Computed values

## Ga2 Ge2 S5 [P-3m1]
rev-vdW-DF2 results
formation enthalpy: -0.49 eV atom⁻¹

## Ge3 Si8 Sn1 [P3m1], under uniaxial strain of +1% in the [0001] direction
SevenNet-l3i5 (machine-learned potential) results
ΔE vs. the undeformed cell: 0.792 meV/atom
stress along the uniaxial loading direction (positive for tension): 1.131 GPa

## LiHgCl3 (lithium mercury chloride) [Pm-3m]
PET-MAD-S 1.6 (machine-learned potential) results
cell volume per atom: 28.9 Å3/atom

## Ge1 Li4 O6 Si1 [Cm], under uniaxial strain of -2.4% in the [001] direction
vdW-DF2 results
harmonic average of the effective mass of holes over crystal directions: 2.496 m0
ΔE vs. the undeformed cell: 1.763 meV/atom
stress along the uniaxial loading direction (positive for tension): -2.468 GPa

## strontium selenide (SrSe) [Fm-3m], +2.4% shear deformation between [001] and [110]
DFT (PBEsol) results
calculated min. direct gap: 2.512 eV
measured: unstrained SrSe (NaCl structure, Fm-3m): smallest direct gap = 4.47 eV (2 K, at X)

## Br1 Lu1 P1 Sn1 [R3m], under uniaxial strain of -1.5% in the [0001] direction
DFT-LDA results
electronic DOS in a window of about ±0.2 eV centered on the Fermi energy: 0.633 states/eV per atom
mean magnitude of the group velocity on the Fermi surface: 2.441 10⁵ m/s

## Ge1 Mg2 O6 Si1 [Cc]
r2SCAN meta-GGA results
calculated min. direct gap: 4.481 eV

## ordered Mg0.5Cd0.5S [P3m1], 2 GPa
DFT-LDA results
relative change in volume ΔV/V0: -2.866 %

## VTaNbC3 (vanadium tantalum niobium carbide) [P3m1]
rSCAN results
calculated band gap Eg: 0.00 eV

## CO2 [P6222]
SevenNet-l3i5 (machine-learned potential) results
ΔE relative to P41212: 197.5 meV/atom

## Ge1 Si2 [I-4m2], biaxially strained by +0.5% in the (001) plane
Tersoff (force field) results
remark: without LO-TO splitting
highest optical phonon frequency at Γ: 510 cm^-1

## CdZnTe2 [P3m1], +1.5% biaxial strain in the (0001) plane
DFT-LDA results
ΔE vs. the undeformed cell: 3.779 meV/atom
mean in-plane normal stress in the tension-positive convention: 1.298 GPa

## Mg3FeTe4 (magnesium iron telluride) [P-4m2], biaxially strained by +2.4% in the (110) plane
DFT-LDA results
highest spin magnetic moment among all atomic sites: 2.730 μB
ΔE vs. the undeformed cell: 3.706 meV/atom
mean in-plane normal stress in the tension-positive convention: 0.799 GPa

## HfMoN2 (hafnium molybdenum nitride) [P-3m1]
DFT-LDA results
remark: doubtful
electronic DOS in a window of about ±0.2 eV centered on the Fermi energy: 0.287 states/eV per atom

## B5AlP4As2 [Cm]
GFN1-xTB (tight binding) results
lowest q = 0 optical phonon frequency ν_opt (minus sign if imaginary): 132.0 cm^-1

## Li5AuCl6 (lithium gold chloride) [C2/m], in the unit cell of Li5AgCl6
revPBE+D3 results
electron effective mass m*: 0.79 m0